DFT results

r²SCAN gives Li2NdReN4 (lithium neodymium rhenium nitride) (Pmn2_1, No. 31) a volume of 12.7 Å3/atom. r²SCAN predicts that the Zr-Rh-Pd-Ga compound ZrRhPdGa (I-4m2, No. 119) has a volume of 15.9 Å3/atom. r²SCAN gives Pm2(CN2)S2 (C2/m, No. 12) a volume of 18.8 Å3/atom. r²SCAN gives Ca2ZnSi (calcium zinc silicide) (P2_1/m, No. 11) a volume of 24.7 Å3/atom. r²SCAN gives the Mg-Au-In compound Mg7Au2In (I4/mmm, No. 139) a volume of 21.7 Å3/atom. r²SCAN predicts that LiAc2Pt4Si3 (lithium actinium platinum silicide) (P-4m2, No. 115) has a volume of 19.1 Å3/atom. r²SCAN gives CsAc2(IO6)(O2) (P2/m) a volume of 16.5 Å3/atom. r2SCAN+U gives Cu3MnO6 (P21/c) a volume of 9.7 Å3/atom.